Computed values

compound	symmetry	theory	E_form [eV/atom]
PdBe2	P63/mmc, hexagonal	r²SCAN	-0.41